Simulation summary

Task: estimate the r2SCAN+rVV10 result for Li4CuNCl2 (space group Immm).
Answer: average volume per atom 15.3 Å³ per atom

Task: estimate the r2SCAN result for Ba4Hf3SnO12 (space group P4/mmm).
Answer: average volume per atom 14.5 Å³ per atom

Q: What does r2SCAN+rVV10 give for MgHfPd2 (space group Fm-3m)?
A: The average volume per atom is 16.8 Å³ per atom.

Q: What does HSE03+SOC give for Ca2HfZrSbP3 (space group Pm) (biaxially strained by -0.5% in the (001) plane)?
A: The average volume per atom is 22.6 Å³ per atom.